Compound; Space group; Case; Functional; Theoretical minimum direct band gap [eV]
ZnSnO₂; Pmm2; -; r2SCAN+D3(BJ); 1.510
antifluorite dipotassium oxide; -; -; GW (G0W0@LDA); 4.062
Cd2As2O7; C2/m; on the lattice of Zn2As2O7; HSE06@PBE; 4.405
CdHgS2; P3m1; -; PW91; 0.460